Calculated properties

- La2Y4SnSiC2 (space group I4/mmm): PET-MAD-S 1.6 (machine-learned potential) (remark: doubtful: the cell and its end members may not have kept one structure) E_mix (ref. Y6SnSiC2 and La6SnSiC2, both Fm-3m) 23.30 meV/atom